DFT results

## Fe9Al2Si (P-3m1)
PBEsol+DMFT results
largest lasting moment of a d shell in the paramagnet: 1.607 μB
largest instantaneous moment of a d shell: 2.234 μB
mass enhancement of the quasiparticles: 3.999

## orthorhombic TiTa2NiAl8 (Pmm2, No. 25)
PBEsol+DMFT results
largest lasting moment of a d shell in the paramagnet: 0.165 μB
largest instantaneous moment of a d shell: 1.639 μB
mass enhancement of the quasiparticles: 1.083

## orthorhombic Ru5Al3 (Cmmm, No. 65)
PBEsol+DMFT results
largest lasting moment of a d shell in the paramagnet: 1.037 μB
largest instantaneous moment of a d shell: 1.825 μB

## tetragonal Sr3Fe2O4F2 (I4/mmm, No. 139)
PBEsol+DMFT results
largest lasting moment of a d shell in the paramagnet: 3.795 μB
largest instantaneous moment of a d shell: 3.837 μB

## FeCoNi3 (Imm2)
PBEsol+DMFT results
largest lasting moment of a d shell in the paramagnet: 2.219 μB
largest instantaneous moment of a d shell: 2.579 μB

## orthorhombic IrCoNi2Al4 (Pmm2, No. 25)
PBEsol+DMFT results
largest lasting moment of a d shell in the paramagnet: 0.227 μB
largest instantaneous moment of a d shell: 1.342 μB
mass enhancement of the quasiparticles: 1.276

## tetragonal MnSn2 (I4/mcm, No. 140), +0.8% uniaxial deformation along [001]
PBEsol+DMFT results
largest lasting moment of a d shell in the paramagnet: 2.205 μB
largest instantaneous moment of a d shell: 2.771 μB

## tetragonal Sc5PdIn4 (P4/mmm, No. 123)
PBEsol+DMFT results
largest lasting moment of a d shell in the paramagnet: 0.007 μB
largest instantaneous moment of a d shell: 0.742 μB
mass enhancement of the quasiparticles: 1.001